Simulation summary

orthorhombic AgSn3 (Pmmm) by DFT-r2SCAN -> theoretical band gap 0.0 eV
TiRu4Si3 (I41/amd) by DFT-r2SCAN -> volume 13 Å³/atom
rhombohedral Ge5Te4I (R-3m) by r²SCAN+rVV10 -> volume 27 Å³/atom
rhombohedral CdZnSeS (R3m) by strained cells' levels (r²SCAN, without spin-orbit coupling) -> holes' deformation potential 2.6 eV
rhombohedral Y2In2Te3Se (R3m) by Meep, on r²SCAN with the gap of HSE06 -> wire-grid extinction ratio at 365 nm 40.8 dB, wire-grid transmittance at 365 nm 57 %
trigonal La2WO6 (P31c), (10-10)-oriented surface by DFT-r2SCAN -> surface energy 0.8 J/m2
CsAl(CN2)2 (I-42d) by DFT-HSE06 -> theoretical least direct gap 4.77 eV
orthorhombic SbBrF2 (Cmc21) by r²SCAN+D4 -> theoretical band gap 4.2 eV
tetragonal BeAsP (P41212) by DFT-HSE06 -> theoretical band gap 2.0 eV
orthorhombic PbPtO2 (Cmcm) by r²SCAN with the gap of HSE06, with independent particles -> film's extinction coefficient k at 248 nm 1.31, film's refractive index n at 248 nm 2.50
hexagonal LaNiAsO6 (P-6c2) by DFT-r2SCAN -> share of the positive part of the expansion at 300 K that modes with a negative Grüneisen parameter cancel, by r2SCAN 4 %, mean linear thermal expansion at 300 K in the full quasi-harmonic approximation by r2SCAN 4.3 10⁻⁶/K
tetragonal BaCaTl6 (P4/mmm), (001)-oriented surface by DFT-r2SCAN -> surface energy 0.4 J/m2
monoclinic Se2S (C2), temperature: 300 by derived from AMSET without the carriers' screening of phonons (r²SCAN's bands fitted to HSE06's, with spin-orbit coupling), and from the phonons' Boltzmann equation (r²SCAN+rVV10) -> peak figure of merit with electrons at 600 K for the lattice scaled from 300 K 0.61
orthorhombic Sc4Ga2O9 (Cmc21), wavelength: 213, thickness: 1200, diameter: 40, bias: 3, gap: HSE06, bands: semilocal by a photodiode's simulation (drift-diffusion, with HSE06's gap and AMSET on r²SCAN's bands) -> photodiode bandwidth 9.89 GHz, quantum efficiency at 213 nm 100 %, bandwidth-efficiency product 9.85 GHz, saturation current density 2896.0 A/cm²
orthorhombic PtSnO4 (Cmmm), temperature: 300 by DFT-HSE06 -> lattice thermal conductivity in its best direction at 300 K by the Boltzmann equation in HSE06 91.62 W/(m K), mean lattice thermal conductivity with one isotope of each element at 300 K by the Boltzmann equation in HSE06 57.87 W/(m K), share of the heat-carrying phonons' scattering that is by four-phonon collisions at 300 K by the Boltzmann equation in HSE06 9.3 %, free path beyond which half of the heat is carried at 300 K by the Boltzmann equation in HSE06 95.2 nm, lattice thermal conductivity along a at 300 K by the Boltzmann equation in HSE06 40.40 W/(m K), lattice thermal conductivity along b at 300 K by the Boltzmann equation in HSE06 34.94 W/(m K)
CuAu-ordered GaAlAs2 (P-4m2), temperature: 300 by Boltzmann equation in PET-MAD, on a structure that the potential relaxed and DFT didn't -> share of the lattice thermal conductivity that is tunnelling between modes at 300 K by the Boltzmann equation in a learned potential 0.07 %, share of the heat-carrying phonons' scattering that is by four-phonon collisions at 300 K by the Boltzmann equation in a learned potential 11.7 %, free path beyond which half of the heat is carried at 300 K by the Boltzmann equation in a learned potential 217.1 nm, lattice thermal conductivity along a at 300 K by the Boltzmann equation in a learned potential 41.26 W/(m K), lattice thermal conductivity along b at 300 K by the Boltzmann equation in a learned potential 41.26 W/(m K), lattice thermal conductivity along c at 300 K by the Boltzmann equation in a learned potential 36.99 W/(m K); vs measured: Al0.5Ga0.5As (alloy, F-43m): thermal conductivity 11 W/(m K) (alloy)
NaWO3 (Pm-3m) by DFT-r2SCAN -> shear modulus 114 GPa, Young's modulus 294 GPa
cubic Cr3Co2SiN (Fd-3m) by DFT-r2SCAN -> energy of formation -0.4 eV/atom
HgIn2O4 (Fd-3m) by r²SCAN+rVV10 -> density 8.30 g/cm³, energy above competing phases 25 meV/atom, cohesive energy 3.96 eV/atom
monoclinic MgAu2O4 (C2/c) by DFT-r2SCAN -> energy of formation -1.0 eV/atom
triclinic Cs2I4O11 (P1), temperature: 300 by Boltzmann equation in PET-MAD, on a structure that the potential relaxed and DFT didn't -> mean lattice thermal conductivity at 300 K by the Boltzmann equation in a learned potential 0.61 W/(m K), lattice thermal conductivity in its best direction at 300 K by the Boltzmann equation in a learned potential 0.80 W/(m K), lattice thermal conductivity in its worst direction at 300 K by the Boltzmann equation in a learned potential 0.45 W/(m K), ratio of the best direction's lattice thermal conductivity to the worst's at 300 K by the Boltzmann equation in a learned potential 1.79, mean lattice thermal conductivity with one isotope of each element at 300 K by the Boltzmann equation in a learned potential 0.62 W/(m K), mean width of the phonons, as a share of their frequency, at 300 K by the Boltzmann equation in a learned potential 7.85 %
tetragonal Tl3InTe4 (I-42m), temperature: 300 by Boltzmann equation in r²SCAN+rVV10 -> mean lattice thermal conductivity at 300 K by the Boltzmann equation in r2SCAN 0.39 W/(m K), lattice thermal conductivity in its worst direction at 300 K by the Boltzmann equation in r2SCAN 0.26 W/(m K), ratio of the best direction's lattice thermal conductivity to the worst's at 300 K by the Boltzmann equation in r2SCAN 2.42, mean width of the phonons, as a share of their frequency, at 300 K by the Boltzmann equation in r2SCAN 6.66 %, share of the lattice thermal conductivity that is tunnelling between modes at 300 K by the Boltzmann equation in r2SCAN 17.79 %
trigonal AsSe2 (P-3m1) by r²SCAN, for the best-conducting or the mean polarisation -> photon energy at which transitions between bands give an ε2 of 1 for the best-conducting or the mean polarisation 0.38 eV
monoclinic BiCuO2 (P21/c), temperature: 300 by Boltzmann equation in PET-MAD, on a structure that the potential relaxed and DFT didn't -> mean lattice thermal conductivity at 300 K by the Boltzmann equation in a learned potential 2.23 W/(m K), lattice thermal conductivity in its best direction at 300 K by the Boltzmann equation in a learned potential 3.24 W/(m K), lattice thermal conductivity in its worst direction at 300 K by the Boltzmann equation in a learned potential 1.19 W/(m K), ratio of the best direction's lattice thermal conductivity to the worst's at 300 K by the Boltzmann equation in a learned potential 2.73, mean lattice thermal conductivity with one isotope of each element at 300 K by the Boltzmann equation in a learned potential 2.23 W/(m K), mean width of the phonons, as a share of their frequency, at 300 K by the Boltzmann equation in a learned potential 2.86 %